Calculated properties

ScTaFe<sub>2</sub> [#123] by r²SCAN -> Sc 3d PDOS at E<sub>F</sub> (states/eV/Sc atom) 0.11, Ta 5d PDOS at E<sub>F</sub> (states/eV/Ta atom) 0.19, Fe 3d PDOS at E<sub>F</sub> (states/eV/Fe atom) 0.36
Ba<sub>8</sub>Sn<sub>2</sub>P [#12] by r²SCAN -> Ba 5d PDOS at E<sub>F</sub> (states/eV/Ba atom) 0.39, Sn 5s PDOS at E<sub>F</sub> (states/eV/Sn atom) 0.016, Sn 5p PDOS at E<sub>F</sub> (states/eV/Sn atom) 0.28, P 3p PDOS at E<sub>F</sub> (states/eV/P atom) 0.069
La<sub>2</sub>Pd<sub>2</sub>Pt<sub>4</sub>Si [#139] by r²SCAN -> La 5d PDOS at E<sub>F</sub> (states/eV/La atom) 0.31, La 4f PDOS at E<sub>F</sub> (states/eV/La atom) 0.050, Pd 4d PDOS at E<sub>F</sub> (states/eV/Pd atom) 0.19, Pt 5d PDOS at E<sub>F</sub> (states/eV/Pt atom) 0.29, Si 3p PDOS at E<sub>F</sub> (states/eV/Si atom) 0.37
ScZr4Pd5 [P4/mmm] by r²SCAN -> Sc 3d PDOS at E<sub>F</sub> (states/eV/Sc atom) 0.69, Zr 4d PDOS at E<sub>F</sub> (states/eV/Zr atom) 1.29, Pd 4d PDOS at E<sub>F</sub> (states/eV/Pd atom) 0.29